hexagonal La2O3, substitutional Cd impurity at the La site by DD-RSH-CAM (remark: this charge state isn't settled) => d_min(Cd–O), q = +3 2.10 Å, displacement of Cd from the lattice site in charge state +3 0.36 Å
monoclinic ZrO2 (P21/c), Cd on Zr's site by DD-RSH-CAM (remark: this charge state isn't settled) => d_min(Cd–O), q = -2 2.18 Å, displacement of Cd from the lattice site in charge state -2 0.07 Å